First-principles data

[TM] IrB3 (11-20) (#194), 7.3-Å-thick slab: mean density of states in a window of roughly ±0.2 eV centred on EF = 0.437 states/eV per atom